- MgPb₂S₂Se in P3m1, V_S⁰ (next to 6 Pb), 24-atom cell, chemical potentials of the pure elements: HSE06 formation energy E_f 2.21 eV
- Be2Zn4SSe5 in P3m1, neutral Se-on-S antisite, 48-atom cell: RS-DDH calculated max. energy gap near E_F 3.055 eV, calculated E_LUMO − E_HOMO 3.055 eV
- Al₂TeSe₄ in I4/m, P_Se, substitution level 1/16: MS2 calculated max. energy gap near E_F 1.530 eV, calculated E_LUMO − E_HOMO 0.000 eV
- Sr₄TeSeH₄ in P2/m: HSE06 (remark: doubtful) m_e* 0.41 m_e
- Pb₅CdS₆ in P3̄m1, (101̄0) facet, t_film = 7.1 Å: LDA ionization potential 5.27 eV
- Rh3Ni in Pmmm, (110) surface, 6.5 Å film: PBEsol mean density of states in a window of roughly ±0.2 eV centred on E_F 1.838 states/eV per atom, spin polarization around the Fermi energy -2.78 %, largest local spin magnetic moment μ_spin 0.579 μ_B
- Sc₃Ni₈Sn in Cm: r2SCAN mean density of states in a window of roughly ±0.4 eV centred on E_F 0.832 states/eV per atom
- Ni₃InBi in P6̄m2: PBEsol frequency of the lowest Γ-point optical mode (negative values denote imaginary frequencies) 62.46 cm⁻¹
- SrYCuSeTe₂ in Cmcm, Bi_Te, substitution level 1/12: vdW-DF3-opt1 calculated max. energy gap near E_F 0.313 eV, calculated E_LUMO − E_HOMO 0.000 eV
- AuAgIn4 in P4/mmm, neutral Au vacancy, 24-atom cell: vdW-DF3-opt2 mean density of states in a window of roughly ±0.4 eV centred on E_F 0.387 states/eV per atom
- Cr₁₂GaSn₂ in I4/m: MACE-MPA-0 (machine-learned potential) VRH shear modulus G 82.98 GPa, VRH Young's modulus 213.4 GPa, stiffness matrix element C11 262.9 GPa, stiffness matrix element C12 111.7 GPa, stiffness matrix element C13 117.2 GPa, stiffness matrix element C33 279.5 GPa
- SnPtS₄ in P3̄m1, Hᵢ⁰, supercell of 36 atoms: TM (remark: doubtful) total spin moment m_s of the cell 0.035 μ_B, largest local spin magnetic moment μ_spin 0.004 μ_B
- Pb₆Se₅Te in P3̄m1: r2SCAN cell volume per atom 30.3 Å3/atom
- L21 TiFe₂Ga, (110) facet, t_film = 8.1 Å: PBEsol+SOC mean density of states in a window of roughly ±0.2 eV centred on E_F 0.923 states/eV per atom, largest local spin magnetic moment μ_spin 1.803 μ_B
- YWN₃ in R3c, Se_N, substitution level 1/24: r2SCAN total spin moment m_s of the cell 1 μ_B, largest local spin magnetic moment μ_spin 0.185 μ_B
- Ba₂SrCaTi₄O₁₂ in I4mm: r2SCAN+rVV10 calculated energy gap 2.25 eV